Simulation summary

1. CaPdAu [C2/m, #12], neutral Ca monovacancy (V_Ca), supercell size: 36 atoms, reference: pure elements: PET-MAD-S 1.6 (machine-learned potential) formation energy 1.4 eV
2. Ti2TaW2Mo4 [C2/m, #12], (100) surface, thickness t = 6.4 Å: HSE06 (remark: doubtful: it includes the strain energy of another functional's geometry) surface energy 3.3 J/m²
3. Sc3RuGa2AlZn2 [Amm2, #38]: LDA (remark: doubtful: it includes the strain energy of another functional's geometry) formation energy -0.5 eV per atom
4. YAgSSe [R-3m, #166], P at the S position (P_S), 1 out of 8: PBEsol+SOC (remark: doubtful: the moment doesn't fit the electron count, so bands are partly filled on this k-mesh) net spin moment of the cell 0.776 μB, largest spin moment on one atom 0.160 μB, largest orbital moment on one atom, in size 0.001 μB
5. BaZn2Sb2 [P4/nmm, #129], (100) surface, thickness t = 5.0 Å: r2SCAN+SOC (remark: doubtful: it includes the strain energy of another functional's geometry) surface energy 0.4 J/m²
6. Hf2Mn3Fe, (10-10)-oriented film, thickness: approx. 12 Å, indexing: ordered cell, substitution: Co for outermost Mn: PBEsol mean distance to the nearest neighbour 2.497 Å, height between the outermost atoms 11.06 Å, distance from a replaced site to the nearest atom of the rest of the film 2.330 Å
7. Hf2GaC [R3m], neutral Hf vacancy (site 2 of 2), 28-atom cell: r2SCAN density of states within about 0.4 eV of the Fermi level 0.398 states/eV per atom
8. La3Rh7Au2 [C2/m, #12]: r2SCAN lattice constant a 9.359 Å, lattice constant b 5.403 Å, lattice constant c 9.402 Å